compound	symmetry	theory	W–neighbour distance averaged over the 7 closest atoms [Å]
triclinic WZr3O8	#1	PBE	2.095
monoclinic NiPt4W2Si5	#6	r2SCAN	2.549